Relaxed structures from a DFT study of these cases:
- bulk wurtzite Al0.67Sc0.33N; ordered alloy with zigzag chains of the rarer cation, stress-free
- bulk fcc Pt; stress-free
- bulk fcc Pd; stress-free
- a shorted capacitor of wurtzite Al0.67Sc0.33N (0001) on Pt(111) and under Pd(111); 8 cation planes thick, ordered alloy with zigzag chains of the rarer cation, fcc Pt and fcc Pd strained to fit the film, abrupt single-domain model

They can include metastable forms, forms that only their symmetry keeps from distorting, and reference structures, such as a clean host or a free molecule. Many lattices were held, and may come from another functional. Learned potentials proposed many of the starting structures, and made any amorphous part.

A periodic stack of film and electrode (16 Al, 24 N, 20 Pd, 20 Pt and 8 Sc atoms), relaxed in r2SCAN+rVV10 with its third lattice vector free:
88
Lattice="5.6364 0 0 -2.8182 4.9051 0 1.2275 -2.5054 42.2723" pbc="T T T"
N 2.892 1.786 1.867
N 0.074 3.133 1.868
N 5.483 0.008 1.982
Sc 1.92 0.007 2.36
Al -0.958 1.675 2.438
Al 1.861 3.245 2.437
N -1.029 1.781 4.324
N 1.789 3.14 4.323
N 2.011 0.008 4.527
Sc 5.562 0.008 4.849
Al 2.827 1.692 4.916
Al 0.009 3.229 4.916
N 2.905 1.792 6.798
N 0.087 3.129 6.799
N 5.489 0.008 7.01
Sc 1.947 0.008 7.302
Al -0.957 1.692 7.4
Al 1.862 3.228 7.401
N -1.033 1.792 9.278
N 1.786 3.128 9.278
N 2.022 0.007 9.475
Sc 5.565 0.007 9.775
Al 2.829 1.69 9.877
Al 0.01 3.229 9.877
N 2.907 1.793 11.755
N 0.088 3.126 11.755
N 5.486 0.007 11.951
Sc 1.945 0.007 12.246
Al -0.955 1.689 12.355
Al 1.863 3.23 12.355
N -1.03 1.791 14.237
N 1.788 3.127 14.236
N 2.026 0.006 14.409
Sc -0.062 0.006 14.722
Al 2.827 1.681 14.832
Al 0.009 3.236 14.831
N 2.9 1.785 16.719
N 0.083 3.132 16.718
N 5.463 0.007 16.88
Sc 1.921 0.005 17.309
Al -0.952 1.684 17.325
Al 1.868 3.236 17.324
Pd 5.45 0.038 19.432
Pd 1.228 2.467 19.621
Pd 4.032 2.502 19.611
Pd 2.677 0.038 19.722
Pd 1.201 -0.786 21.844
Pd -0.21 1.624 21.82
Pd 4.073 -0.813 21.859
Pd 2.621 1.667 21.881
Pd -0.204 3.269 24.037
Pd 1.194 0.826 24.055
Pd 4.021 0.815 24.059
Pd 2.624 3.279 24.067
Pd 2.602 -0.008 26.248
Pd 1.193 2.447 26.25
Pd 4.013 2.444 26.249
Pd 5.421 -0.006 26.254
Pd 1.187 -0.837 28.437
Pd 4.004 -0.837 28.443
Pd -0.227 1.616 28.438
Pd 2.593 1.617 28.442
Pt 2.592 -1.658 30.648
Pt 5.411 -1.659 30.649
Pt 1.184 0.794 30.644
Pt 4.003 0.794 30.648
Pt 2.6 -0.021 32.879
Pt 5.418 -0.024 32.875
Pt 1.186 2.431 32.878
Pt 4.008 2.432 32.878
Pt 1.192 -0.824 35.109
Pt 4.014 -0.837 35.096
Pt -0.209 1.623 35.105
Pt 2.603 1.612 35.098
Pt 5.369 -1.677 37.309
Pt 2.626 -1.597 37.334
Pt 4.064 0.753 37.31
Pt 1.2 0.81 37.384
Pt 4.002 2.416 39.354
Pt 5.508 -0.171 39.661
Pt 2.694 0.091 39.663
Pt 1.018 2.393 39.747
N 5.789 -0.648 41.68
N 2.972 0.559 41.682
N 0.507 2.407 41.867
Sc 3.991 2.407 42.011
Al 4.046 -0.829 42.257
Al 1.227 0.738 42.26

A periodic stack of film and electrode (16 Al, 24 N, 20 Pd, 20 Pt and 8 Sc atoms), relaxed in r2SCAN+rVV10 with its third lattice vector free:
88
Lattice="5.6364 0 0 -2.8182 4.9051 0 3.0218 0.0131 42.3715" pbc="T T T"
N 2.891 1.784 1.869
N 0.072 3.115 1.87
N 2.655 4.902 2.019
Sc -0.896 4.902 2.36
Al 4.671 1.67 2.458
Al 1.853 3.23 2.458
N 4.6 1.775 4.34
N 1.782 3.126 4.34
N -0.809 4.903 4.529
Al 2.821 1.679 4.935
Al 0.002 3.222 4.935
Sc 2.742 4.903 4.859
N 2.899 1.781 6.816
N 0.081 3.122 6.816
N 2.667 4.904 7.02
Sc -0.878 4.904 7.33
Al 4.676 1.682 7.419
Al 1.858 3.221 7.42
N 4.601 1.784 9.297
N 1.782 3.12 9.297
N -0.8 4.904 9.498
Sc 2.742 4.904 9.804
Al 2.826 1.684 9.901
Al 0.008 3.22 9.901
N 2.904 1.787 11.778
N 0.086 3.118 11.778
N 2.663 4.905 11.972
Sc -0.876 4.905 12.27
Al 4.678 1.682 12.382
Al 1.86 3.222 12.383
N 4.604 1.784 14.263
N 1.786 3.121 14.265
N -0.794 4.905 14.423
Sc 2.759 4.906 14.752
Al 2.824 1.672 14.86
Al 0.005 3.233 14.859
N 2.892 1.772 16.745
N 0.075 3.131 16.745
N 2.65 4.908 16.912
Al 1.86 3.232 17.349
Al 4.675 1.676 17.359
Sc -0.892 4.902 17.363
Pt 5.79 0.082 19.733
Pt 4.384 2.514 19.745
Pt 2.991 0.074 19.833
Pt 1.575 2.539 19.76
Pt 2.972 1.706 22.075
Pt 5.78 1.687 22.053
Pt 1.573 4.141 22.079
Pt 4.37 4.156 22.056
Pt 1.565 0.884 24.299
Pt 4.385 0.87 24.304
Pt 0.153 3.326 24.272
Pt 2.986 3.33 24.297
Pt 2.99 0.06 26.505
Pt 5.813 0.063 26.508
Pt 1.583 2.518 26.505
Pt 4.403 2.513 26.505
Pt 3.002 1.697 28.736
Pt 5.818 1.697 28.733
Pt 1.59 4.149 28.728
Pt 4.41 4.15 28.731
Pd 4.406 0.869 30.939
Pd 7.224 0.87 30.94
Pd 2.996 3.324 30.936
Pd 5.814 3.323 30.937
Pd 2.986 0.042 33.133
Pd 5.8 0.041 33.126
Pd 1.574 2.491 33.13
Pd 4.393 2.495 33.13
Pd 2.963 1.67 35.339
Pd 5.785 1.661 35.325
Pd 1.569 4.121 35.33
Pd 4.381 4.111 35.326
Pd 7.124 0.819 37.512
Pd 4.381 0.893 37.537
Pd 5.824 3.253 37.512
Pd 2.963 3.304 37.575
Pd 0.118 4.915 39.537
Pd 1.61 2.347 39.807
Pd 4.435 2.57 39.811
Pd 2.792 4.905 39.902
N 1.948 1.825 41.78
N 4.766 3.098 41.784
N 2.249 4.914 42.016
Sc 5.768 4.914 42.186
Al 5.824 1.68 42.357
Al 3.005 3.243 42.358
